{"formula": "In2GaAlP4", "sg": "#1", "case": "ordered, space group P1, 58% unlike pairs", "xc": "PBE+D3(BJ)", "energy relative to the Cm ordering with 46% unlike pairs [meV atom⁻¹]": -11.48}